Computed values

PBEsol predicts that ZnAl2Se4 (zinc aluminum selenide) (space group Fd-3m, cubic) has a polycrystalline longitudinal elastic wave velocity v_l of 4.995 km/s, an isotropic aggregate V_S of 2.713 km/s and a Debye temperature (elastic) of 326.6 K.
LDA predicts that a two-dimensional crystal of VSnPtSe6 (vanadium tin platinum selenide) (space group Cm, monoclinic) (1L) has a highest spin moment of any atom of 1.085 μB.
B1WC predicts that a substitutional Te impurity at the Bi site in Cs-Au-Bi compound Cs2AuBi (space group Cmcm, orthorhombic) (substitution level 1/8) has a theoretical largest energy gap near the Fermi level of 0.578 eV and a highest spin moment of any atom of 0.089 μB.
r²SCAN+rVV10 predicts that a (100)-oriented surface of Co3B (cobalt boride) (space group Pnma, orthorhombic) (10.2 Å slab) has an electronic DOS in a window of about ±0.2 eV centered on the Fermi energy of 0.761 states/eV per atom, a spin polarization around the Fermi energy of -47.67 % and a highest spin moment of any atom of 1.921 μB.